compound, system, method, remark, E_vac − E_CBM [eV]
americium(III) oxybromide, ultrathin sheet, HSE06, doubtful, 4.39
ordered BiOCl0.5Br0.5, "ultrathin sheet, biaxial strain ε_∥ = -2%", HSE06, doubtful, 4.29